Computed values

| crystal | space group | system | functional | remark | result |
|---|---|---|---|---|---|
| Al₃GaIn₄P₈ | Cm | Ge replacing Al (site 2 of 2), sublattice concentration 1/6 | BLYP | doubtful: it includes the strain energy of another functional's geometry | substitution energy E_sub 2.5 eV |
| As₈P₃SbTa₆ | Cm | middle pair | hybrid DFT (HSE06) | - | density of states N(E) averaged over approximately E_F ± 0.4 eV 0.095 states/eV per atom |